[r2SCAN] Ta2Nb5Mo (I4/mmm) (remark: metallic, and in good metals electrons carry most of the heat): B/G ratio = 6.67, longitudinal speed of sound = 4.61 km s⁻¹, shear wave velocity = 1.63 km s⁻¹, average speed of sound = 1.85 km s⁻¹, Debye characteristic temperature = 212 K, minimum lattice thermal conductivity κ_min = 0.65 W/m·K